With r²SCAN, we obtain for Ca2 Cu3 Na1 Sb3 in P6322, No. 182 a lowest plasma frequency of any direction of 0.57 eV, a highest plasma frequency of any direction of 4.07 eV, a root-mean-square Fermi velocity of 7.37 10⁵ m/s, a resistivity times mean free path of 33.8 10⁻¹⁶ Ω m², a resistivity times mean free path, along the best axis of 22.7 10⁻¹⁶ Ω m² and a spin polarisation of the current, negative for the minority spin of 0.0 %.
Calculations on Cs3In4Bi4 in I4/mmm with PBE yield a lowest plasma frequency of any direction of 0.66 eV, a highest plasma frequency of any direction of 4.03 eV, a root-mean-square Fermi velocity of 7.95 10⁵ m/s, a resistivity times mean free path of 38.5 10⁻¹⁶ Ω m², a resistivity times mean free path, along the best axis of 26.3 10⁻¹⁶ Ω m² and a resistivity times mean free path, along the worst axis of 570.3 10⁻¹⁶ Ω m².
With r²SCAN, we obtain for Ge1 K1 Rh1 in P4/nmm, No. 129 a lowest plasma frequency of any direction of 0.11 eV, a highest plasma frequency of any direction of 2.26 eV, a root-mean-square Fermi velocity of 4.70 10⁵ m/s, a resistivity times mean free path of 68.8 10⁻¹⁶ Ω m², a resistivity times mean free path, along the best axis of 45.9 10⁻¹⁶ Ω m² and a spin polarisation of the current, negative for the minority spin of 0.0 %.
Calculations on Al1 Cu42 Ni8 Pa14 in P-6, No. 174 with r²SCAN yield a lowest plasma frequency of any direction of 0.87 eV, a highest plasma frequency of any direction of 1.00 eV, a plasma frequency along a of 0.87 eV, a plasma frequency along b of 0.87 eV, a plasma frequency along c of 1.00 eV and a root-mean-square Fermi velocity of 0.91 10⁵ m/s.
Calculations on La3NiN in Pnma with PBEsol yield a lowest plasma frequency of any direction of 1.88 eV, a highest plasma frequency of any direction of 2.25 eV, a root-mean-square Fermi velocity of 2.10 10⁵ m/s, a resistivity times mean free path of 27.3 10⁻¹⁶ Ω m², a resistivity times mean free path, along the best axis of 22.7 10⁻¹⁶ Ω m² and a resistivity times mean free path, along the worst axis of 30.8 10⁻¹⁶ Ω m².
With r2SCAN+rVV10, we obtain for Ac1 Cu1 Sb2 in P4/nmm, No. 129 a lowest plasma frequency of any direction of 1.24 eV, a highest plasma frequency of any direction of 5.95 eV, a root-mean-square Fermi velocity of 8.11 10⁵ m/s, a resistivity times mean free path of 22.0 10⁻¹⁶ Ω m², a resistivity times mean free path, along the best axis of 15.7 10⁻¹⁶ Ω m² and a resistivity times mean free path, along the worst axis of 109.6 10⁻¹⁶ Ω m².
With r²SCAN, we obtain for Nb2 Se1 in P4/nmm, No. 129 a lowest plasma frequency of any direction of 1.60 eV, a highest plasma frequency of any direction of 3.30 eV, a root-mean-square Fermi velocity of 3.12 10⁵ m/s, a resistivity times mean free path of 21.6 10⁻¹⁶ Ω m², a resistivity times mean free path, along the best axis of 16.4 10⁻¹⁶ Ω m² and a resistivity times mean free path, along the worst axis of 58.2 10⁻¹⁶ Ω m².
With r²SCAN, we obtain for Ca1 In1 Pd1 in Pnma, No. 62 a lowest plasma frequency of any direction of 3.67 eV, a highest plasma frequency of any direction of 5.16 eV, a root-mean-square Fermi velocity of 6.05 10⁵ m/s, a resistivity times mean free path of 17.0 10⁻¹⁶ Ω m², a resistivity times mean free path, along the best axis of 11.7 10⁻¹⁶ Ω m² and a resistivity times mean free path, along the worst axis of 24.8 10⁻¹⁶ Ω m².
With r²SCAN, we obtain for Ni3HgSnS2 in R-3m a lowest plasma frequency of any direction of 1.45 eV, a highest plasma frequency of any direction of 2.34 eV, a root-mean-square Fermi velocity of 2.57 10⁵ m/s, a resistivity times mean free path of 33.8 10⁻¹⁶ Ω m², a resistivity times mean free path, along the best axis of 27.0 10⁻¹⁶ Ω m² and a resistivity times mean free path, along the worst axis of 67.8 10⁻¹⁶ Ω m².
With r²SCAN, we obtain for H2 Tc2 Ti3 in I4/mmm, No. 139 a lowest plasma frequency of any direction of 2.49 eV, a highest plasma frequency of any direction of 4.80 eV, a root-mean-square Fermi velocity of 4.41 10⁵ m/s, a resistivity times mean free path of 13.4 10⁻¹⁶ Ω m², a resistivity times mean free path, along the best axis of 10.3 10⁻¹⁶ Ω m² and a resistivity times mean free path, along the worst axis of 32.9 10⁻¹⁶ Ω m².
Calculations on LiCaPb in P-6m2 with r²SCAN yield a lowest plasma frequency of any direction of 2.59 eV, a highest plasma frequency of any direction of 2.60 eV, a root-mean-square Fermi velocity of 4.55 10⁵ m/s, a resistivity times mean free path of 35.0 10⁻¹⁶ Ω m², a resistivity times mean free path, along the best axis of 33.6 10⁻¹⁶ Ω m² and a resistivity times mean free path, along the worst axis of 38.4 10⁻¹⁶ Ω m².
Calculations on Li2 Ni1 Sn2 in I4/mmm, No. 139 with r²SCAN yield a lowest plasma frequency of any direction of 3.68 eV, a highest plasma frequency of any direction of 5.24 eV, a root-mean-square Fermi velocity of 6.80 10⁵ m/s, a resistivity times mean free path of 16.8 10⁻¹⁶ Ω m², a resistivity times mean free path, along the best axis of 14.1 10⁻¹⁶ Ω m² and a resistivity times mean free path, along the worst axis of 26.9 10⁻¹⁶ Ω m².
With r²SCAN, we obtain for Ac2 Bi1 Po1 in P4/mmm, No. 123 a lowest plasma frequency of any direction of 3.68 eV, a highest plasma frequency of any direction of 3.78 eV, a root-mean-square Fermi velocity of 7.30 10⁵ m/s, a resistivity times mean free path of 26.4 10⁻¹⁶ Ω m², a resistivity times mean free path, along the best axis of 26.2 10⁻¹⁶ Ω m² and a resistivity times mean free path, along the worst axis of 26.6 10⁻¹⁶ Ω m².
Calculations on Ge3 Si2 Y3 in P-62m, No. 189 with r²SCAN yield a lowest plasma frequency of any direction of 3.50 eV, a highest plasma frequency of any direction of 3.70 eV, a root-mean-square Fermi velocity of 4.69 10⁵ m/s, a resistivity times mean free path of 19.8 10⁻¹⁶ Ω m², a resistivity times mean free path, along the best axis of 17.4 10⁻¹⁶ Ω m² and a resistivity times mean free path, along the worst axis of 21.3 10⁻¹⁶ Ω m².
With PBE, we obtain for Ga1 Ir1 Ti1 in Pnma, No. 62 a lowest plasma frequency of any direction of 2.29 eV, a highest plasma frequency of any direction of 3.17 eV, a root-mean-square Fermi velocity of 3.09 10⁵ m/s, a resistivity times mean free path of 18.9 10⁻¹⁶ Ω m², a resistivity times mean free path, along the best axis of 15.6 10⁻¹⁶ Ω m² and a resistivity times mean free path, along the worst axis of 29.8 10⁻¹⁶ Ω m².
With r²SCAN, we obtain for inverse perovskite Sc3AlC a lowest plasma frequency of any direction of 0.88 eV, a highest plasma frequency of any direction of 0.88 eV, a root-mean-square Fermi velocity of 2.45 10⁵ m/s, a resistivity times mean free path of 163.2 10⁻¹⁶ Ω m², a resistivity times mean free path, along the best axis of 163.2 10⁻¹⁶ Ω m² and a resistivity times mean free path, along the worst axis of 163.2 10⁻¹⁶ Ω m².
With PBEsol, we obtain for Ca3 Hg4 Po1 in R-3m, No. 166 a lowest plasma frequency of any direction of 0.79 eV, a highest plasma frequency of any direction of 3.56 eV, a root-mean-square Fermi velocity of 4.97 10⁵ m/s, a resistivity times mean free path of 33.4 10⁻¹⁶ Ω m², a resistivity times mean free path, along the best axis of 23.2 10⁻¹⁶ Ω m² and a resistivity times mean free path, along the worst axis of 277.7 10⁻¹⁶ Ω m².
Calculations on Cd5 Pt1 Y3 in P-6, No. 174 with PBEsol yield a lowest plasma frequency of any direction of 2.43 eV, a highest plasma frequency of any direction of 4.48 eV, a root-mean-square Fermi velocity of 3.52 10⁵ m/s, a resistivity times mean free path of 18.5 10⁻¹⁶ Ω m², a resistivity times mean free path, along the best axis of 10.7 10⁻¹⁶ Ω m² and a resistivity times mean free path, along the worst axis of 29.1 10⁻¹⁶ Ω m².
With r2SCAN+rVV10, we obtain for Ba2 Na1 O1 in Cmme, No. 67 a lowest plasma frequency of any direction of 2.07 eV, a highest plasma frequency of any direction of 2.65 eV, a root-mean-square Fermi velocity of 4.47 10⁵ m/s, a resistivity times mean free path of 39.8 10⁻¹⁶ Ω m², a resistivity times mean free path, along the best axis of 33.0 10⁻¹⁶ Ω m² and a resistivity times mean free path, along the worst axis of 49.3 10⁻¹⁶ Ω m².
With PBE, we obtain for Ge2 Y1 in P6/mmm, No. 191 a lowest plasma frequency of any direction of 5.10 eV, a highest plasma frequency of any direction of 6.14 eV, a root-mean-square Fermi velocity of 7.86 10⁵ m/s, a resistivity times mean free path of 12.1 10⁻¹⁶ Ω m², a resistivity times mean free path, along the best axis of 11.1 10⁻¹⁶ Ω m² and a resistivity times mean free path, along the worst axis of 14.7 10⁻¹⁶ Ω m².
With r²SCAN, we obtain for Zr3Mo2Al3B in P63/mcm a lowest plasma frequency of any direction of 2.77 eV, a highest plasma frequency of any direction of 3.08 eV, a root-mean-square Fermi velocity of 3.19 10⁵ m/s, a resistivity times mean free path of 21.0 10⁻¹⁶ Ω m², a resistivity times mean free path, along the best axis of 19.1 10⁻¹⁶ Ω m² and a resistivity times mean free path, along the worst axis of 22.1 10⁻¹⁶ Ω m².
Calculations on Zr2BTe in P63/mmc with PBE yield a lowest plasma frequency of any direction of 3.23 eV, a highest plasma frequency of any direction of 4.00 eV, a root-mean-square Fermi velocity of 4.17 10⁵ m/s, a resistivity times mean free path of 15.6 10⁻¹⁶ Ω m², a resistivity times mean free path, along the best axis of 13.9 10⁻¹⁶ Ω m² and a resistivity times mean free path, along the worst axis of 21.0 10⁻¹⁶ Ω m².
With r²SCAN, we obtain for Cd2 In1 Y1 in Fm-3m, No. 225 a lowest plasma frequency of any direction of 3.93 eV, a highest plasma frequency of any direction of 3.93 eV, a root-mean-square Fermi velocity of 7.55 10⁵ m/s, a resistivity times mean free path of 25.7 10⁻¹⁶ Ω m², a resistivity times mean free path, along the best axis of 25.7 10⁻¹⁶ Ω m² and a resistivity times mean free path, along the worst axis of 25.7 10⁻¹⁶ Ω m².
Calculations on hexagonal TiB2 with r²SCAN yield a lowest plasma frequency of any direction of 3.59 eV, a highest plasma frequency of any direction of 3.74 eV, a root-mean-square Fermi velocity of 5.78 10⁵ m/s, a resistivity times mean free path of 23.0 10⁻¹⁶ Ω m², a resistivity times mean free path, along the best axis of 21.6 10⁻¹⁶ Ω m² and a resistivity times mean free path, along the worst axis of 26.2 10⁻¹⁶ Ω m².